First-principles data

twin boundary in MoP (WC-type, twin plane (33-61)); r²SCAN; closest Mo-Mo approach 2.69 Å; closest Mo-P approach 2.27 Å; closest P-P approach 2.41 Å
V (vanadium metal) (Im-3m, no. 229), C interstitial, C in its ground-state site, adjacent to 6 V, carbon reference state: diamond; PBEsol on rescaled r2SCAN geometries (remark: the same calculation in r2SCAN missed its lab check on heats of solution; run without spin, though r2SCAN would give the crystal moments); solution energy without ZPE correction -1.04 eV
Ge–N bond scission in Ge(OH)3-NHGe(OH)3 (oxidized Ge nitride surface cluster) by aqueous HF in the presence of H3O⁺, 3 extra explicit H2O, [preassociated etchant] = 1 M, associative mechanism; r2SCAN-D4/SMD//B3LYP-D4 (remark: this method missed its lab check); Δ‡G at 25 °C (greatest increase from the reactants or any preceding local minimum) 33.1 kJ mol⁻¹; lg(k/s⁻¹) per bond from Eyring theory at 25 °C and c(preassociated etchant) = 1 mol/L 7.0
reaction Ni(EtCp)2* → Ni(cyclo[C(CHCH3)CHCHCHCH])(EtCp)* + H* on Al/Ni-terminated NiAl(110) precovered with 12.2 Al per nm², A = 1.64 nm²; rev-vdW-DF2 (remark: this method missed its lab check on clean surfaces' barriers; it binds differently on the clean surface); change in transition-state energy from the clean surface, with both energies relative to the gas -0.31 eV
Ta (elemental tantalum) (Im-3m, no. 229), ledge along [1-11] on the (110)-oriented surface, no reconstruction, monolayer-high; PBEsol (remark: not checked against measurements; not resolved from the numerical error); step-step interaction coefficient A (energy per unit length A/w², terrace width w) 440 meV Å
gas-phase reaction IrCp(CO)2 + NH3 → Ir(NH2)(CO)2 + CpH; r2SCAN-D4//PBE0-D3(BJ) (remark: not checked against measurements); molar enthalpy of reaction, Δ_rH_m, at 298 K 139.1 kJ mol⁻¹
one Se atom on free-standing pristine monolayer h-BN; transition-state theory on RPBE-D3(0) on r2SCAN+rVV10 geometries (remark: not checked against measurements; bonds of the sheet break open; the atom probably desorbs more easily than it passes; rough, by a factor of ten or more; no tunnelling); lg(k_cross/s⁻¹) for the barrier through the sheet (from the landing site, 25 °C) -107.5; lg(k_cross/s⁻¹) for the barrier through the sheet (from the landing site, 400 °C) -41.2
initially bare Cu(111), after adding 9.1 Cl per nm², one impact of a neutral 50 eV Ar atom, incident along the normal, aimed at a point 0.1 Å from the middle of the widest gap between the top atoms, on a line that passes 0.09 Å from Cu 0.5 Å below the top and 1.39 Å from Cu 2.5 Å below the top, slab at 0 K; r2SCAN+rVV10 on r2SCAN geometries (remark: not checked against measurements; the pseudopotentials make the closest collision's repulsion too high; collision chains can meet their periodic images in this cell; one trajectory, not a mean); energy of the relaxed post-impact slab and all outgoing species at rest, relative to the initial slab plus the isolated projectile 4.13 eV
amorphous Al2O3 on amorphous InGaZn4O7, N on O's site with added H (charge 0; 1.7 Å into the amorphous InGaZn4O7 from the interface; nearest its centre are H at 0.5 Å, N at 0.5 Å and Zn at 2.0 Å) in a stack; PBEsol on HSE06 geometries (remark: atoms' shifts narrowly missed their lab check; one small model of the interface; a lower structure may be missing); initial-state Zn 2p BE shift due to the defect for the atom with the lower of 2 distinct values 2.0 Å from its center 0.09 eV; initial-state ΔBE(Zn 2p) due to the defect (single atom, higher ΔBE of 2 site types 2.0 Å from defect center) 0.35 eV; defect-induced initial-state Zn 2p CLS of a single atom at 2.2 Å from the centre of the defect -0.01 eV; defect-induced initial-state Zn 2p CLS of a single atom at 2.4 Å from the centre of the defect 0.14 eV; defect-induced initial-state O 1s CLS of a single atom at 2.5 Å from the centre of the defect 0.04 eV; defect-induced initial-state O 1s CLS of a single atom at 2.9 Å from the centre of the defect -0.11 eV
amorphous Si3N4 with 4.3 NH2 and 4.3 NH per 100 Å² of surface, MoCl5 adsorbed on a full inhibitor layer of butylamine (bound by BuNH2 → C4H11N*; 1.7 per nm²), supercell area of 1.16 nm²; r2SCAN+rVV10 (remark: not checked against measurements; one patch of a glass that a learned potential made; the slab has a lower form); molecular ΔE_ads (negative for binding) -2.46 eV
melt-quenched amorphous InGaZnO4 (quench rate 3 K/ps), O atom (bonded to 1 In and 2 Ga; 2.62 Å from the defect) at an O vacancy (charge +2; the missing O was bonded to 1 In and 2 Ga; nearest metals Ga at 2.2 Å, In at 2.5 Å, Ga at 2.7 Å, Ga at 3.2 Å and In at 3.7 Å); r²SCAN (remark: not checked against measurements; a learned potential made the glass; includes a lasting rearrangement of the glass; without the cell's charged background, about 0.2 eV higher per unit of positive charge; with the core hole its sign may differ); O 1s binding energy shift without final-state effects, relative to the O average in the defect-free film 0.62 eV; initial-state oxygen 1s core-electron binding energy minus that of the same atom without the defect 0.49 eV
amorphous 1:1:4 indium-gallium-zinc oxide, O atom (bonded to 2 Ga and 1 Zn; 3.03 Å from the defect) at an O vacancy (charge +2; the missing O was bonded to 2 Ga and 1 Zn; nearest metals Zn at 2.6 Å, Ga at 3.0 Å, Zn at 3.1 Å, Ga at 3.1 Å and In at 3.1 Å); r²SCAN (remark: not checked against measurements; a learned potential made the glass; includes a lasting rearrangement of the glass; without the cell's charged background, about 0.2 eV higher per unit of positive charge; with the core hole its sign may differ); O 1s binding energy shift without final-state effects, relative to the O average in the defect-free film 0.36 eV; initial-state oxygen 1s core-electron binding energy minus that of the same atom without the defect 0.13 eV
[RuO(O2)(OH)3]⁻ dissolved in water, trigonal bipyramidal, triplet, ligand bound by 1 O; ligand, in any protonation state: peroxide; ωB97M-V/SMD//B3LYP-D4 with no outer waters (remark: a ligand is largely a radical, so the oxidation state is only formal); Wiberg bond index (WBI) for Ru–O(ligand) 0.35; WBI(Ru–O_oxo) 1.58; smallest Ru–O(hydroxide) Wiberg bond index (WBI) 0.53; maximum ruthenium–hydroxide bond order (Wiberg) 0.73
palladium at the Σ5 (210)[001] symmetric tilt grain boundary in bcc molybdenum, solute on the roomiest Mo site, 0.89 nm² of boundary per solute atom; r²SCAN (remark: this method missed its lab check); segregation energy ΔE_seg from a bulk Mo substitutional site (negative if bound) -1.07 eV
dissociation of adsorbed Al(CH3CH(CH2)CH3)Br2 into adsorbed Al(CH3CH(CH2)CH3)Br and Br on Al/Sc-terminated Al3Sc(111); optB88-vdW//rev-vdW-DF2 (remark: the same calculation in rev-vdW-DF2 missed its lab check); activation energy (E_a) relative to the adsorbed reactant state 0.06 eV; transition-state energy referenced to the vapour-phase reactant -2.13 eV
beta-Ga2O3 (C2/m), Mg on Ga's site next to interstitial H, charge +1, spin 1/2, on the Ga site with 6 O at a mean 2.00 Å, about C1 symmetry, nucleus: Ga with 4 O at 1.80 to 1.92 Å, 1.92 Å from the atom with the most spin; r2SCAN on HSE06 geometries (remark: the isotropic part lacks core polarization; in a test radical the isotropic part was over 25% off the all-electron value); Fermi contact term for ⁶⁹Ga -76.9 MHz; b(⁶⁹Ga) (axial hf term, A∥ = a + 2b) 1.99 MHz